Q: What does r²SCAN+rVV10//rev-vdW-DF2 give for TiCl on the mixed nitrogen/titanium-terminated TiN (100) surface (remark: the same calculation in rev-vdW-DF2 missed its lab check)?
A: The E_form (ref. Ti(s), HCl(g), H2(g)) is -0.87 eV.

Q: What does harmonic transition-state theory on RPBE//rev-vdW-DF2 give for CH3CN* → CH2CN* + H* on Ni/Si-terminated NiSi(111)?
A: The log10 of the forward rate constant in s⁻¹ at 200 °C is 1.3, the log10 of the forward rate constant in s⁻¹ at 300 °C is 3.3, the log10 of the forward rate constant in s⁻¹ at 400 °C is 4.7, the log10 of the reverse reaction rate per site in s⁻¹ at unit coverages and 300 °C is 2.6 and the log10 of the fraction of gas-phase collisions with the surface that lead to reaction at 300 °C is -7.3.

Task: estimate the harmonic transition-state theory on rev-vdW-DF2 result for Mo(NH)(CO)3* decomposition to MoN(CO)3* + H* over Mo/N-terminated β-Mo2N(001) (remark: this method missed its lab check on barriers).
Answer: log10 of the forward rate constant in s⁻¹ at 200 °C 0.2, log10 of the forward rate constant in s⁻¹ at 300 °C 2.6, log10 of the forward rate constant in s⁻¹ at 400 °C 4.2 and log10 of the reverse reaction rate per site in s⁻¹ at unit coverages and 300 °C 3.3

Q: What does LAK on r²SCAN geometries give for an O atom (bonded to 1 In, 1 Ga and 2 Zn; 2.41 Å from the defect) at an O vacancy (charge +2; the missing O was bonded to 2 In and 2 Zn; nearest metals Zn at 1.6 Å, Zn at 1.9 Å, In at 2.5 Å, In at 2.6 Å and Ga at 3.0 Å) in a-InGaZnO4 obtained at a quenching rate of 270 K ps⁻¹ (remark: such values missed their lab check; a learned potential made the glass; includes a lasting rearrangement of the glass)?
A: The ¹⁷O quadrupole coupling constant (C_Q) is -1.89 MHz.

Q: What does DFT (r2SCAN) give for interstitial Fe in B-Ta2O5 in C2/c (remark: a lower state may be missing)?
A: The unpaired electron count at charge +5 is 3, the unpaired electron count at charge +3 is 5, the unpaired electron count at charge +2 is 4, the unpaired electron count at charge +1 is 3, the unpaired electron count at charge 0 is 2 and the μ_Fe in the PAW sphere at defect charge state q = +5 is 2.42 μ_B.

Task: estimate the PBE0-D3(BJ)//ωB97X-D3(BJ) result for gaseous RuF2(OH)⁻ (quintet, anion of: difluoro(hydroxo)ruthenium) (remark: the singlet is spin-contaminated, so the true gap may differ much; a ground state's spin is unsure).
Answer: singlet–quintet electronic energy gap, E(singlet) − E(quintet) 0.57 eV

Task: estimate the ωB97M-V//ωB97X-D3(BJ) result for the gas-phase DEA reaction InHBr2 + e⁻ → InHBr⁻ + Br (remark: not checked against measurements).
Answer: thermodynamic energy threshold E_thr at 0 K 1.11 eV

Q: What does ωB97M-V/C-PCM//B3LYP-D4 give for acid-promoted hydrolysis of the Si–C linkage in Si(OH)3–CH2SiH3 (model compound for SiC or SiCO) with aqueous H3O⁺ (3 further explicit waters, etchant at 1 mol/L, dissociative path) (remark: this method missed its lab check; the change with temperature is unreliable; probably too high, as the hydronium must stay beside the bond)?
A: The lg(k/s⁻¹) per bond from Eyring theory at 80 °C and c(etchant) = 1 mol/L is -12.5 and the lg(k/s⁻¹) per bond from Eyring theory at 160 °C and c(etchant) = 1 mol/L is -9.7.